Computed values

Within mBEEF, Ba4MgS5 (space group #166) is found to have a calculated electronic band gap of 2.79 eV.

Within HSE06, ordered Cd0.2Zn0.8S0.2Se0.8 (space group #160) is found to have a calculated electronic band gap of 1.88 eV.

Within HSE06, Ta2VC3 (space group #164) is found to have a calculated electronic band gap of 0.00 eV.

LaNiCu2 (space group #166) (constrained to the SrNiCu2 lattice) was studied in SCAN, where its calculated electronic band gap equals 0.00 eV.

Within GW (G0W0 from HSE06), BaHfAs2O8 (space group C2/m) is found to have a calculated electronic band gap of 7.26 eV.

Within HSE06, Cd3Zn3SeTe5 (space group P3m1) (at 1.5 GPa) is found to have a calculated electronic band gap of 1.19 eV.

Within LDA, CaH4O2Br2 (space group C2/m) is found to have a calculated electronic band gap of 4.52 eV.

H3F2 (space group P1) (at 3 GPa) was studied in LDA, where its calculated electronic band gap equals 8.06 eV.

monoclinic VBiO4 (space group #15) was studied in evGW@r2SCAN, where its calculated electronic band gap equals 4.24 eV.

Within WC, VIr5 (space group P4/mmm) (on the lattice of VPt5) is found to have a calculated electronic band gap of 0.00 eV.

Within BLYP, Cd5OSe4 (space group #119) is found to have a calculated electronic band gap of 0.35 eV.

YTi3 (space group #63) was studied in HSE12s, where its calculated electronic band gap equals 0.00 eV.

Within HSE06, Li2BaSrSb2 (space group P-4m2) is found to have a calculated electronic band gap of 2.06 eV.

TlIn4Br3I2 (space group #12) was studied in HSE06, where its calculated electronic band gap equals 1.89 eV.

B2PSb (space group #160) (+4.5% equibiaxial strain in (0001)) was studied in HSE06, where its calculated electronic band gap equals 1.20 eV.

LiHgBr3 (space group #12) (-0.5% equibiaxial strain in (001)) was studied in sX-LDA, where its calculated electronic band gap equals 2.72 eV.